DFT results

Nb1 O8 Ti2 V1 (space group Imm2); MS-B86bl; D(E) averaged from about 0.4 eV below to about 0.4 eV above EF: 0.243 states/eV per atom; DOS spin polarization near EF: 94.88 %; largest local magnetic moment (spin contribution): 1.745 μ_B
As3 K2 Mo3 (space group P-6m2), neutral H interstitial, 32-atom cell; r2SCAN+SOC; D(E) averaged from about 0.4 eV below to about 0.4 eV above EF: 0.432 states/eV per atom
ordered Mg0.5Cd0.5Te (space group C2/m), neutral Te vacancy (next to 4 Cd and 2 Mg), 48-atom cell; LDA; D(E) averaged from about 0.4 eV below to about 0.4 eV above EF: 0.132 states/eV per atom
As3 Sc10 Se3 (space group P-62m), neutral As-on-Sc antisite defect (5-fold site), 32-atom cell; r2SCAN+SOC; D(E) averaged from about 0.4 eV below to about 0.4 eV above EF: 0.709 states/eV per atom
Pd1 Rh2 (space group I4/mmm), Rh-site Ru, 1 in 18; HSE; D(E) averaged from about 0.4 eV below to about 0.4 eV above EF: 1.075 states/eV per atom
Fe3Pd5 (space group Cmmm), neutral Fe vacancy (next to 4 Fe and 8 Pd), 32-atom cell; r²SCAN; D(E) averaged from about 0.4 eV below to about 0.4 eV above EF: 0.678 states/eV per atom; DOS spin polarization near EF: -59.76 %; net spin magnetic moment per cell: 43.39 μ_B; largest local magnetic moment (spin contribution): 3.511 μ_B
Ca1 Ge1 P1 Rh2 (space group I4mm), Ge-site In, 20% In; LDA; D(E) averaged from about 0.4 eV below to about 0.4 eV above EF: 0.482 states/eV per atom
O2 Se3 Y4 (space group C2/m), Se-site S (6-fold site), 1 in 9; r2SCAN+rVV10+SOC; D(E) averaged from about 0.4 eV below to about 0.4 eV above EF: 0.305 states/eV per atom
Mo2 Si5 Ti4 (space group C2/c); HSE; D(E) averaged from about 0.4 eV below to about 0.4 eV above EF: 0.311 states/eV per atom
Au6 Ga1 Mg5 (space group C2/m), neutral Mg vacancy (next to 8 Au and 6 Mg), 24-atom cell; MGGAC (remark: doubtful); D(E) averaged from about 0.4 eV below to about 0.4 eV above EF: 0.302 states/eV per atom
Zr5Pb3Sb (space group P63/mcm), neutral Zr-on-Pb antisite, 36-atom cell; GGA-PBEsol; D(E) averaged from about 0.4 eV below to about 0.4 eV above EF: 0.619 states/eV per atom
Mg5 Sn2 (space group C2/c), neutral Mg-on-Sn antisite defect, 28-atom cell; r2SCAN+SOC; D(E) averaged from about 0.4 eV below to about 0.4 eV above EF: 0.326 states/eV per atom